PBEsol gives hexagonal Zr₂CuZn₆ (space group #191) a formation energy from the elements of -0.2 eV/atom. r2SCAN gives monoclinic Cu₄Mg₂SiGeS₈ (space group #6) a formation energy from the elements of -0.8 eV/atom.